Calculated properties

a collision-limit estimate on r²SCAN-D4//PBE0-D3(BJ) with Lindemann falloff predicts that the gas-phase reaction Mo(CH2CHCH2)Cp(CO)2 → Mo(CH2CHCH2)(CO)2 + Cp (remark: not checked against measurements; a ground state's spin is unsure) has a log10 of the upper limit to the rate constant in s⁻¹ at 300 °C in 100 Pa of N$_2$ of -19.5. a collision-limit estimate on PBE0-D3(BJ) with Lindemann falloff gives the gas-phase reaction Ir(C2H4)2Cp → Ir(C2H4)2 + Cp (remark: not checked against measurements) a log10 of the upper limit to the rate constant in s⁻¹ at 300 °C in 100 Pa of N$_2$ of -12.2. a collision-limit estimate on CCSD(T)//PBE0-D3(BJ) with Lindemann falloff gives the gas-phase reaction cyclo[C(CH2CH3)CH2CH2CHCHCH] → cyclo[C(CH2CH3)CH2CHCHCHCH] + H (remark: not checked against measurements) a log10 of the upper limit to the rate constant in s⁻¹ at 300 °C in 100 Pa of N$_2$ of -12.4. a collision-limit estimate on CCSD(T)//PBE0-D3(BJ) with Lindemann falloff gives the gas-phase reaction Ni(acac)2 → Ni(acac) + acac (acac: acetylacetonate) (remark: not checked against measurements; a ground state's spin is unsure) a log10 of the upper limit to the rate constant in s⁻¹ at 300 °C in 100 Pa of N$_2$ of -12.8. a collision-limit estimate on r²SCAN-D4//PBE0-D3(BJ) with Lindemann falloff gives the gas-phase reaction Ru(CO)4 → Ru(CO)3 + CO (remark: not checked against measurements) a log10 of the upper limit to the rate constant in s⁻¹ at 300 °C in 100 Pa of N$_2$ of 0.7. a collision-limit estimate on ωB97M(2)//PBE0-D3(BJ) with Lindemann falloff gives the gas-phase reaction CH2C(OH)CHCO → CH2C(CH)OH + CO (remark: not checked against measurements; a species has a lower, rearranged form; the products need a change of spin) a log10 of the upper limit to the rate constant in s⁻¹ at 300 °C in 100 Pa of N$_2$ of -7.8. a collision-limit estimate on CCSD(T)//PBE0-D3(BJ) with Lindemann falloff gives the gas-phase reaction CH3C(CH2)CCH → CH2CCCH + CH3 (remark: not checked against measurements) a log10 of the upper limit to the rate constant in s⁻¹ at 300 °C in 100 Pa of N$_2$ of -16.0. a collision-limit estimate on CCSD(T)//PBE0-D3(BJ) with Lindemann falloff predicts that the gas-phase reaction BH2N(CH3)2 → BH2NCH3 + CH3 (remark: not checked against measurements) has a log10 of the upper limit to the rate constant in s⁻¹ at 300 °C in 100 Pa of N$_2$ of -14.2. transition-state theory on PBE0-D3(BJ) with Lindemann falloff predicts that the gas-phase reaction Al(EtCp)Cl2 → AlHCl2 + cyclo[C(CHCH3)CHCHCHCH] (remark: the same calculation in ωB97M-V missed its lab check on main-group rates; the saddle lies below the separated products; a bond opens before this saddle, over an unknown barrier) has a log10 of the upper limit to the rate constant in s⁻¹ at 300 °C in 100 Pa of N$_2$ of -4.1. a collision-limit estimate on ωB97M-V//PBE0-D3(BJ) with Lindemann falloff predicts that the gas-phase reaction CH3CHCO → CH3CH + CO (remark: not checked against measurements; the products need a change of spin) has a log10 of the upper limit to the rate constant in s⁻¹ at 300 °C in 100 Pa of N$_2$ of -11.2. a collision-limit estimate on PBE0-D3(BJ) with Lindemann falloff gives the gas-phase reaction AlClF2 → AlF2 + Cl (remark: not checked against measurements) a log10 of the upper limit to the rate constant in s⁻¹ at 300 °C in 100 Pa of N$_2$ of -29.3. a collision-limit estimate on CCSD(T)//PBE0-D3(BJ) with Lindemann falloff predicts that the gas-phase reaction Al(CH3CH(CH3)O)(N(CH3)2)2 → Al(N(CH3)2)2(CH3CHO) + CH3 (remark: not checked against measurements) has a log10 of the upper limit to the rate constant in s⁻¹ at 300 °C in 100 Pa of N$_2$ of -12.9. a collision-limit estimate on PBE0-D3(BJ) with Lindemann falloff predicts that the gas-phase reaction BCl3 → BCl2 + Cl (remark: not checked against measurements) has a log10 of the upper limit to the rate constant in s⁻¹ at 300 °C in 100 Pa of N$_2$ of -30.8. a collision-limit estimate on ωB97M(2)//PBE0-D3(BJ) with Lindemann falloff gives the gas-phase reaction CH3CH2CH3 → CH3CHCH3 + H (remark: not checked against measurements) a log10 of the upper limit to the rate constant in s⁻¹ at 300 °C in 100 Pa of N$_2$ of -20.1. a collision-limit estimate on r²SCAN-D4//PBE0-D3(BJ) with Lindemann falloff gives the gas-phase reaction Al(N(CH3)2)2(CH3) → Al(N(CH3)2)(CH3N)(CH3) + CH3 (remark: not checked against measurements) a log10 of the upper limit to the rate constant in s⁻¹ at 300 °C in 100 Pa of N$_2$ of -9.5. a collision-limit estimate on ωB97M(2)//PBE0-D3(BJ) with Lindemann falloff predicts that the gas-phase reaction Co(acac)2 → Co(acac) + acac (acac: acetylacetonate) (remark: not checked against measurements) has a log10 of the upper limit to the rate constant in s⁻¹ at 300 °C in 100 Pa of N$_2$ of -17.8. a collision-limit estimate on r²SCAN-D4//PBE0-D3(BJ) with Lindemann falloff gives the gas-phase reaction Rh(CH2CHCH2)3 → Rh(CH2CHCH2)2 + CH2CHCH2 (remark: not checked against measurements) a log10 of the upper limit to the rate constant in s⁻¹ at 300 °C in 100 Pa of N$_2$ of 1.0. a collision-limit estimate on r²SCAN-D4//PBE0-D3(BJ) with Lindemann falloff gives the gas-phase reaction CF2O → CFO + F (remark: not checked against measurements) a log10 of the upper limit to the rate constant in s⁻¹ at 300 °C in 100 Pa of N$_2$ of -32.7. a collision-limit estimate on CCSD(T)//PBE0-D3(BJ) with Lindemann falloff gives the gas-phase reaction Zn(C2H5)I → ZnI + C2H5 (remark: not checked against measurements) a log10 of the upper limit to the rate constant in s⁻¹ at 300 °C in 100 Pa of N$_2$ of -8.5. a collision-limit estimate on ωB97M-V//PBE0-D3(BJ) with Lindemann falloff gives the gas-phase reaction Zn(C2H5)(acac) → Zn(acac) + C2H5 (acac: acetylacetonate) (remark: not checked against measurements) a log10 of the upper limit to the rate constant in s⁻¹ at 300 °C in 100 Pa of N$_2$ of -6.7. a collision-limit estimate on ωB97M-V//PBE0-D3(BJ) with Lindemann falloff gives the gas-phase reaction SiH2F2 → SiHF2 + H (remark: not checked against measurements) a log10 of the upper limit to the rate constant in s⁻¹ at 300 °C in 100 Pa of N$_2$ of -22.1. a collision-limit estimate on ωB97M(2)//PBE0-D3(BJ) with Lindemann falloff predicts that the gas-phase reaction POF3 → PF3 + O (remark: not checked against measurements; the products need a change of spin) has a log10 of the upper limit to the rate constant in s⁻¹ at 300 °C in 100 Pa of N$_2$ of -32.4. a collision-limit estimate on PBE0-D3(BJ) with Lindemann falloff predicts that the gas-phase reaction Mo(N(CH3)2)4 → Mo(N(CH3)2)3 + N(CH3)2 (remark: not checked against measurements; the products need a change of spin) has a log10 of the upper limit to the rate constant in s⁻¹ at 300 °C in 100 Pa of N$_2$ of -3.7. a collision-limit estimate on CCSD(T)//PBE0-D3(BJ) with Lindemann falloff predicts that the gas-phase reaction Ir(C2H4)2Cp → Ir(C2H4)Cp + C2H4 (remark: not checked against measurements) has a log10 of the upper limit to the rate constant in s⁻¹ at 300 °C in 100 Pa of N$_2$ of -0.1.